Simulation summary

Formula; Case; Functional; Remark; O 1s BE (vs. E_vac of the adsorbate-free surface, one-point calibration to experiment) [eV]; ΔBE(O 1s) vs. the substrate peak [eV]
amorphous SiO2 with a surface OH density of 4.1 nm⁻²; "O atom (in C8H11O2Si; bonded to C and Si) of the adsorbed product of the step O-H* + SiPh(OMe)3 → O-SiPh(OMe)2* + MeOH, coverage = 0.69/nm2"; HSE06 ΔSCF on r2SCAN+rVV10 geometries; "its lab check passed, but had no case like this; one small patch, and a learned potential made the glass; the surface is metastable, as it has a lower form; the product may have lower forms"; 538.13; -0.04
amorphous HfO2 with 6.7 OH per nm²; "O atom (in ClMoO2; bonded to Mo) of the adsorbed product of the step O-H* + MoO2Cl2 → O-MoO2Cl* + HCl, coverage 0.84 per nm²"; PBEsol ΔSCF on r2SCAN+rVV10 geometries; "its lab check passed, but had no case like this; one small patch, and a learned potential made the glass; the product may have lower forms"; 535.39; 0.87